DFT results

When the (0001) surface of Sm2Mg2Zn15 [R-3m] is calculated with r2SCAN, the r2SCAN molecular adsorption energy of N₂ is -0.46 eV.

We ran r2SCAN on the (011) surface of SrAl2 [Imma] and found that its r2SCAN molecular adsorption energy of N₂ is -0.51 eV.

When the (001) face of Fe₃GaAl₂ [#47] is calculated with r2SCAN, the r2SCAN molecular adsorption energy of N₂ is -0.36 eV.

We ran r2SCAN on the (112) face of SmNiGa₄ [#63] and found that its r2SCAN molecular adsorption energy of N₂ is -0.62 eV.

We ran r2SCAN on the (11̄0) face of CoNi₇Ge₈ [#2] and found that its r2SCAN molecular adsorption energy of N₂ is -0.27 eV.

When the (010) surface of Ca3Zn2Ga3 [Cmcm] is calculated with r2SCAN, the r2SCAN molecular adsorption energy of N₂ is -0.21 eV.

We ran r2SCAN on the (0001) face of Sr₂Mg₂Zn₁₅ [#166] and found that its r2SCAN molecular adsorption energy of N₂ is -0.20 eV.

We ran r2SCAN on the (100) face of Na₂AgIn₃ [#25] and found that its r2SCAN molecular adsorption energy of N₂ is -0.13 eV.